r²SCAN+rVV10 run on SiMe3(NMe2) adsorbed on bare TiN(111), ending in Ti, coverage 1.08 per nm², intact (remark: the slab's magnetism is unchecked; the slab's magnetism is probably much exaggerated; at best metastable, as a reacted form is lower in r2SCAN+rVV10) finished: net charge of the adsorbed species by Bader partitioning = -0.46 e, adsorption-induced work function change = -1.62 eV, absolute Hirshfeld spin moment of the adsorbate = 0.64 μ_B
rev-vdW-DF2 run on CH3O on the (110) surface of molybdenum precovered with 5.3 bromine atoms per nm², 1.12 nm² cell (remark: the layer rearranges into a higher form than its reference, and a lower one may exist) finished: net charge of the adsorbed species by Bader analysis = -0.60 e, work function change upon adsorption, ΔΦ = -0.32 eV, highest harmonic vibrational frequency of the adsorbate = 3021 1/cm
r²SCAN+rVV10 run on HfF4 adsorbed on a bare Cu2O(111) slab, coverage 0.81 per nm², intact (remark: distant slab atoms move, so it may depend on the cell's size; the surface is metastable, as it has a lower form) finished: net charge of the adsorbed species by Bader partitioning = -0.10 e, ΔE_vac on adsorption = 0.26 eV
rev-vdW-DF2 run on CH3CH2O(ads) on CO-precovered Rh(111) with a CO areal density of 9.9 × 10^14 cm⁻², 1.01 nm² cell finished: net charge of the adsorbed species by Bader analysis = -0.27 e, work function change upon adsorption, ΔΦ = -0.69 eV, highest harmonic vibrational frequency of the adsorbate = 3071 1/cm